Simulation summary

r2SCAN gives Mg5Ga (space group P-6m2) a volume-normalized absorption cross section of a small nanosphere in water (400–700 nm) of 5.4 μm²/μm³ and a volume-normalized absorption cross section of a small nanosphere in water (700–1350 nm) of 1.3 μm²/μm³.
r2SCAN predicts that Ca₂Ge₄Ir₃Zn (space group P4̄m2, tetragonal) has a volume-normalized absorption cross section of a small nanosphere in water (400–700 nm) of 26 μm²/μm³ and a volume-normalized absorption cross section of a small nanosphere in water (700–1350 nm) of 4.3 μm²/μm³.
r2SCAN gives Cu₅GeIn (space group P4/mmm, tetragonal) a volume-normalized absorption cross section of a small nanosphere in water (400–700 nm) of 26 μm²/μm³ and a volume-normalized absorption cross section of a small nanosphere in water (700–1350 nm) of 2.7 μm²/μm³.
r2SCAN gives Ba₄Cu₃O₉Y (space group Pm3̄n, cubic) a volume-normalized absorption cross section of a small nanosphere in water (400–700 nm) of 4.8 μm²/μm³ and a volume-normalized absorption cross section of a small nanosphere in water (700–1350 nm) of 21 μm²/μm³.
r2SCAN predicts that Cu₅Zn₁₂Zr₂ (space group R3̄m, rhombohedral) has a volume-normalized absorption cross section of a small nanosphere in water (400–700 nm) of 19 μm²/μm³ and a volume-normalized absorption cross section of a small nanosphere in water (700–1350 nm) of 4.7 μm²/μm³.
r2SCAN predicts that HfP₂Pd₇ (space group I4/mmm, tetragonal) has a volume-normalized absorption cross section of a small nanosphere in water (400–700 nm) of 15 μm²/μm³ and a volume-normalized absorption cross section of a small nanosphere in water (700–1350 nm) of 4.8 μm²/μm³.
r2SCAN gives RuTiV₂ (space group Immm, orthorhombic) a volume-normalized absorption cross section of a small nanosphere in water (400–700 nm) of 8.4 μm²/μm³ and a volume-normalized absorption cross section of a small nanosphere in water (700–1350 nm) of 3.4 μm²/μm³.
r2SCAN+rVV10 gives As₄Au₂Ba₃ (space group C2/m, monoclinic) a volume-normalized absorption cross section of a small nanosphere in water (400–700 nm) of 14 μm²/μm³ and a volume-normalized absorption cross section of a small nanosphere in water (700–1350 nm) of 6.3 μm²/μm³.
r2SCAN predicts that Ca₅CdPb₃ (space group P6₃/mcm, hexagonal) has a volume-normalized absorption cross section of a small nanosphere in water (400–700 nm) of 20 μm²/μm³ and a volume-normalized absorption cross section of a small nanosphere in water (700–1350 nm) of 6.1 μm²/μm³.
r2SCAN gives B₂Ga₂Nb₃Ta (space group P3m1, trigonal) a volume-normalized absorption cross section of a small nanosphere in water (400–700 nm) of 10 μm²/μm³ and a volume-normalized absorption cross section of a small nanosphere in water (700–1350 nm) of 5.2 μm²/μm³.
r2SCAN gives ScNi3Ge2 (space group P6/mmm) a volume-normalized absorption cross section of a small nanosphere in water (400–700 nm) of 15 μm²/μm³ and a volume-normalized absorption cross section of a small nanosphere in water (700–1350 nm) of 6.6 μm²/μm³.
r2SCAN predicts that Au₂Pd₃Y (space group Cmmm, orthorhombic) has a volume-normalized absorption cross section of a small nanosphere in water (400–700 nm) of 15 μm²/μm³ and a volume-normalized absorption cross section of a small nanosphere in water (700–1350 nm) of 6.7 μm²/μm³.
r2SCAN+rVV10 gives AsSn₅Te₄ (space group I4/mmm, tetragonal) a volume-normalized absorption cross section of a small nanosphere in water (400–700 nm) of 8.3 μm²/μm³ and a volume-normalized absorption cross section of a small nanosphere in water (700–1350 nm) of 1.4 μm²/μm³.
r2SCAN predicts that Mg₃PtZn (space group Pmmn, orthorhombic) has a volume-normalized absorption cross section of a small nanosphere in water (400–700 nm) of 20 μm²/μm³ and a volume-normalized absorption cross section of a small nanosphere in water (700–1350 nm) of 3.2 μm²/μm³.
r2SCAN predicts that Ir₅Mo (space group P6̄2m, hexagonal) has a volume-normalized absorption cross section of a small nanosphere in water (400–700 nm) of 7.5 μm²/μm³ and a volume-normalized absorption cross section of a small nanosphere in water (700–1350 nm) of 2.2 μm²/μm³.
r2SCAN predicts that BIr₆Mg₂ (space group Fm3̄m, cubic) has a volume-normalized absorption cross section of a small nanosphere in water (400–700 nm) of 16 μm²/μm³ and a volume-normalized absorption cross section of a small nanosphere in water (700–1350 nm) of 4.2 μm²/μm³.